Simulation summary

r2SCAN+rVV10 with HSE06 band edges predicts that substitutional Si on the Ga site in tetragonal GaInAg₂Te₄ [I-4] (under the most favorable growth conditions for the defect) has an E_form at the VBM (q = +1) of 0.00 eV, an E_form at the VBM (q = 0) of 1.13 eV and an E_form at the VBM (q = -1) of 2.33 eV.
DFT-r2SCAN predicts that the orthorhombic Sc₆AsS₄ (100) surface [Cmcm] (outermost layer Sc₆AsS₄, subsurface Sc₆AsS₄) has a work function φ of 3.31 eV.
DFT-r2SCAN gives the orthorhombic GaTb₃O₆ (010) surface [Cmc2₁] (outermost layer 2 O, subsurface O) a γ_surf of 1.88 J/m².
r2SCAN+U predicts that a neutral Mn-site vacancy in orthorhombic MnBiO₃ (manganese chemical potential at its upper limit) has a formation energy of 3.33 eV.
DFT-r2SCAN gives a C–Si defect pair (C_N–Si_N) in β-Si₃N₄ [P6₃/m] an association energy for (C_N–Si_N)× formed from C_N′ + Si_N• (energy cost of separating the pair) of 2.39 eV and an association energy for (C_N–Si_N)′′ formed from C_N′ + Si_N′ (energy cost of separating the pair) of -0.24 eV.
DFT-r2SCAN gives the (010) surface of Ba3CaSn2 [Ibam] (ending in Ba over Sn) a γ_surf of 0.44 J/m².
DFT-r2SCAN gives the wurtzite GaN (11-20) surface [P6₃mc] (outermost layer GaN, subsurface GaN) an outward displacement of the outermost Ga atoms relative to the slab centre of -0.21 Å and an outward displacement of the outermost N atoms relative to the slab centre of 0.01 Å.
DD-RSH-CAM predicts that substitutional O on the Cl site in tetragonal AuCl [I4₁/amd] has an E(0/-) - E_VBM of 1.82 eV and an E_CBM - E(0/-) of 1.21 eV.
DFT-HSE06 predicts that the monoclinic ScAs₃S₆ (100) surface [P2₁/m] (outermost layer As, subsurface 2 S, from the bulk band edges) has an IP of 5.41 eV.
DFT-r2SCAN gives a random alloy of Mg₀.₅Zn₀.₅Al₂O₄ [Fd-3m] a volume per atom of 9.4 Å³ per atom.
r2SCAN with HSE06 band edges gives substitutional F on the O site in hexagonal Sc₂O₂S [P6₃/mmc] (under the most favorable growth conditions for the defect) (remark: further charges may be stable) a formation energy ΔEf with the Fermi level at the center of the bandgap of -0.40 eV.
r2SCAN with HSE06 band edges predicts that Si vacancy in MgSi2B12 [Pnma] (site 4c at 0.08 0.25 0.87) has a free-to-bound emission linewidth at 300 K (electron capture in charge state 0) of 0.30 eV.
DFT-HSE06 gives Al on Hf's site next to Si on Hf's site in HfZrO4 [Pc] (an ordered alloy) (remark: the host may rearrange around Al_Hf–Si_Hf(+1)) an association energy for (Al_Hf–Si_Hf)• formed from Al_Hf× + Si_Hf• (energy cost of separating the pair) of 0.48 eV.
r2SCAN with HSE06 band edges gives substitutional Al on the Sn site in triclinic SnK₄O₄ [P-1] a number of unpaired electrons (q = +1) of 2, a number of unpaired electrons (q = 0) of 1 and a number of unpaired electrons (q = -1) of 0.00.
r2SCAN with HSE06 band edges predicts that an O-site vacancy in double perovskite TaScBa₂O₆ (remark: further charges may be stable) has an E(2+/+) - E_VBM of 3.24 eV, an E_CBM - E(2+/+) of 1.42 eV, an E(+/0) - E_VBM of 4.16 eV and an E_CBM - E(+/0) of 0.50 eV.
DD-RSH-CAM predicts that substitutional Mg on the Al site in tetragonal AlIn₂Sb₃ [I-4m2] has an E(0/-) - E_VBM of 0.02 eV and an E_CBM - E(0/-) of 1.00 eV.